First-principles data

compound  system  theory  average displacement of the anions with respect to the cations [Å]  path-averaged dynamical charge of the anion [e]
polar orthorhombic (Pca21) HfO$_2$ with Gd on 6.25% of the cation sites and compensating vacancies on 1.56% of the O sites  (001) film at +3% biaxial strain, one quasi-random Hf30Gd2O63 cell, uniform polarization reversal with oxygen crossing the cation planes, through Pbcm  r2SCAN+rVV10  0.768  -2.11
Y,Gd-codoped polar orthorhombic (Pca2_1) ZrO$_2$ with Y on 3.12% and Gd on 3.12% of the cation sites and compensating vacancies on 1.56% of the O sites  stress-free, one quasi-random Zr30YGdO63 cell, uniform polarization reversal through the tetragonal structure  r2SCAN+rVV10  0.527  -1.97